PtCuAsS2 (Cmc21), Ni substituting for Pt, 1 in 6 by PBEsol → energy of substitution 0.58 eV
Si4TaTi (#5), scandium dopant on a titanium site (Sc_Ti), substituted fraction x = 1/5 by r2SCAN → energy of substitution -0.04 eV
Co3RhSi4 (#146), gallium dopant on a silicon site (Ga_Si) (next to 6 Co, 1 Rh and 6 Si), substituted fraction x = 1/16 by rev-vdW-DF2 (remark: doubtful: it includes the strain energy of another functional's geometry) → energy of substitution 0.36 eV
AlHO2 (#205), phosphorus dopant on an oxygen site (P_O), substituted fraction x = 1/16 by PBEsol → energy of substitution 9.01 eV